Ti5N2 [C2/c]; a learned potential, Reuss's bound at 300 K, on a structure that the potential relaxed and DFT didn't; Reuss-averaged bulk modulus BR at room temperature (ML potential): 173.8 GPa